compound & system & functional & remark & intrinsic-atomic-orbital (IAO) charge of Hf (ground state) [e] \\
\hline
a-HfO$_2$/a-InGaZn$_4$O$_7$ stack & Hf atom (bonded to 5 O at 1.98 to 2.05 Å; 2.9 Å from the defect's centre; 1.2 Å into the amorphous HfO2 from the interface) at an O vacancy with added 2 H (charge +4; 1.0 Å into the amorphous InGaZn4O7 from the interface) in a stack & HSE06 & one small model of the interface; includes a wider rearrangement of the stack; the passivant doesn't stay bonded at the defect & 1.45 \\